First-principles data

With r²SCAN+D4, we obtain for Mg4ZnO5 (R3m) a hole mass (harmonic mean over directions) of 1.102 m_e.

With rMS-RPBEl, we obtain for Y3AgO6 (P2/m) a hole mass (harmonic mean over directions) of 2.052 m_e.

With r²SCAN+D3(BJ), we obtain for GeScSbSe (P3m1) a hole mass (harmonic mean over directions) of 1.730 m_e.

Calculations on LaAlTa2O8 (Imm2) with DFT (r2SCAN) yield a hole mass (harmonic mean over directions) of 1.277 m_e.

Calculations on KRb2CuO2 (I4/mmm) with SOGGA (remark: doubtful) yield a hole mass (harmonic mean over directions) of 2.663 m_e.

Calculations on Al3InP2Sb2 (Cm) with r²SCAN+SOC (remark: doubtful) yield a hole mass (harmonic mean over directions) of 0.234 m_e.

With r²SCAN+D3(BJ), we obtain for Cu4Zr2Se3S3 (Cm) a hole mass (harmonic mean over directions) of 0.613 m_e and an energy of mixing from Cu2ZrS3 and Cu2ZrSe3 in the C2/m structure of 10.33 meV/atom.

Calculations on rock-salt SrO (Fm-3m) (at 4 GPa) with LDA (VWN) (remark: doubtful) yield a hole mass (harmonic mean over directions) of 0.801 m_e.

Calculations on Sr4Mg2Sb3As (Cm) with r²SCAN+rVV10 yield a hole mass (harmonic mean over directions) of 0.700 m_e.

With BEEF-vdW, we obtain for Ge2Zn3O5 (Cm) (remark: doubtful) a hole mass (harmonic mean over directions) of 1.889 m_e.

With DFT (LDA), we obtain for ZrSn2O6 (P-31m) (remark: doubtful) a hole mass (harmonic mean over directions) of 1.264 m_e.

With DFT (LDA), we obtain for Mg3CdO4 (C2/m) a hole mass (harmonic mean over directions) of 1.216 m_e.

With vdW-DF2, we obtain for Cs3RbCu2AsP (Pm) a hole mass (harmonic mean over directions) of 1.038 m_e and an energy of mixing from Cs3RbCu2As2 and Cs3RbCu2P2 in the Pm structure of -2.367 meV/atom.

With DFT (r2SCAN), we obtain for In2B3N5 (I-4m2) (remark: doubtful) a hole mass (harmonic mean over directions) of 0.500 m_e.

Calculations on KNaSb2O4 (C2) with r²SCAN+D3(BJ)-ATM yield a hole mass (harmonic mean over directions) of 1.513 m_e.

Calculations on Mg3Cd3S4Se2 (P4mm) with DFT (r2SCAN) yield a hole mass (harmonic mean over directions) of 0.605 m_e.

With rSCAN, we obtain for YScIn2N4 (P4mm) (remark: doubtful) a hole mass (harmonic mean over directions) of 0.751 m_e.

Calculations on Rb2Ag2ThO4 (C2/m) with mBEEF yield a hole mass (harmonic mean over directions) of 1.971 m_e.

With DFT (PBEsol), we obtain for Sr2CdO3 (I4/mmm) (remark: doubtful) a hole mass (harmonic mean over directions) of 1.231 m_e.

Calculations on K2PF5 (I4mm) with DFT (PBEsol) (remark: doubtful) yield a hole mass (harmonic mean over directions) of 4.794 m_e.

With DFT (PBEsol), we obtain for vacancy-ordered double perovskite rubidium hexabromotellurate a hole mass (harmonic mean over directions) of 1.435 m_e.

With DFT (r2SCAN), we obtain for KCuS (Cmcm) a hole mass (harmonic mean over directions) of 0.324 m_e.

Calculations on KBaSeBr (P4/mmm) with DFT (LDA) (remark: doubtful) yield a hole mass (harmonic mean over directions) of 0.439 m_e.

Calculations on Tl2SiCl6 (Fm-3m) with WC yield a hole mass (harmonic mean over directions) of 0.789 m_e, a shear modulus (Hill average) of 10.72 GPa, a Young's modulus (Hill average) of 27.47 GPa, an elastic constant C11 of 30.62 GPa and an elastic constant C12 of 16.15 GPa.